Compound & Symmetry & Theory & Calculated E$_{g}$^dir [eV] & Calculated SOC-corrected band gap [eV] \\
\hline
Sr(N3)F & P21/m & hybrid DFT (HSE06) & 5.98 & 5.70 \\
triclinic (N$_{2}$H$_{6}$)(C$_{2}$O$_{2}$N$_{8}$) & P$\bar{1}$, no. 2 & hybrid DFT (HSE06) & 4.49 & 4.40 \\